1. TaNbC2 in P4/mmm, #123: optB86b-vdW (remark: doubtful: it includes the strain energy of another functional's geometry) formation energy -0.68 eV/atom